The (11-20) surface of Y4ZnC2Bi (P-6m2) (t_film = 7.2 Å) was studied in PBEsol, where its vacuum work function equals 2.66 eV.

The (110) surface of Hf3Cu (P4/mmm) (t_film = 11.0 Å) was studied in r2SCAN, where its vacuum work function equals 3.98 eV.